First-principles data

At the r²SCAN+rVV10 level, the (100) facet of Ga2OCl4 (space group #2) shows a specific surface energy of 0.14 J m⁻².

According to DFT (r2SCAN), the (101) facet of rubidium tantalum nitride (RbTaN2) (space group #122) (remark: may be polar) has a specific surface energy of 1.47 J m⁻².

According to DFT (r2SCAN), the (20-21) facet of vanadium aluminum carbide (V3AlC2) (space group #194) has a specific surface energy of 2.34 J m⁻².

According to DFT (r2SCAN), the (100) facet of GeB2As4O11 (space group #5) has a specific surface energy of 0.49 J m⁻².

According to DFT (r2SCAN), the (101) facet of magnesium indium iodide (MgIn2I4) (space group #135) has a specific surface energy of 0.08 J m⁻².

At the r²SCAN+rVV10 level, the (123) facet of NaHgAsS4 (space group #82) shows a specific surface energy of 0.40 J m⁻².

According to r²SCAN+rVV10, the (02-21) facet of thallium triiodide (space group #165) has a specific surface energy of 0.23 J m⁻².

At the r²SCAN+rVV10 level, the (001) facet of Cs2PbCl2F2 (space group #139) shows a specific surface energy of 0.16 J m⁻².